DFT results

Calculations on a (1 0 0) slab of monoclinic Nb2WMo8 in C2/m, No. 12 (7.8 Å slab) with HSE06 yield an average DOS within approximately ±0.2 eV of the Fermi level of 0.741 states/eV per atom.
Calculations on a (1 1 0) slab of cubic MnRuIrGe in F-43m, No. 216 (8.5 Å slab) with r2SCAN yield an average DOS within approximately ±0.2 eV of the Fermi level of 0.637 states/eV per atom, a spin polarisation in the vicinity of the Fermi level of 35.10 % and a maximum local spin moment of 4.089 Bohr magnetons.
With LDA, we obtain for a (1 1 0) slab of tetragonal MgInSnBi in P4mm, No. 99 (9.7 Å slab) (remark: doubtful) an average DOS within approximately ±0.2 eV of the Fermi level of 0.415 states/eV per atom.
Calculations on a thin film exposing the (100) face of FeRh2Ge (slab thickness of about 8 Å, indexed in the ordered cell, Fe atoms nearest the surface replaced with Ru) with PBEsol yield an average DOS within approximately ±0.2 eV of the Fermi level of 0.963 states/eV per atom, a spin polarisation in the vicinity of the Fermi level of -6.95 % and a maximum local spin moment of 3.010 Bohr magnetons.
Calculations on the (100) surface of BaIn2Ga2 in I4/mmm (7.1 Å film) with MS-B86bl yield an average DOS within approximately ±0.2 eV of the Fermi level of 0.634 states/eV per atom.
Calculations on hexagonal Mg3Sc3CuGe2 in P-62m, No. 189 with r2SCAN yield an average DOS within approximately ±0.2 eV of the Fermi level of 0.344 states/eV per atom.
Calculations on the (111) surface of Ti2Rh6B in Fm-3m (4.5 Å film) with HSE06 yield an average DOS within approximately ±0.2 eV of the Fermi level of 0.739 states/eV per atom.
With r2SCAN+D3(BJ)-ATM, we obtain for monoclinic Sr2Ca3Zn2 in C2/m, No. 12 an average DOS within approximately ±0.2 eV of the Fermi level of 1.074 states/eV per atom.